Crystal & Symmetry & System & measured & Functional & Lattice constant a [Å] & Lattice constant c [Å] \\
\hline
hexagonal Si2V & P6222, no. 180 & C40-type structure & a = 4.56, c = 6.36 Å (C40) & RPBE & 4.589 & 6.397 \\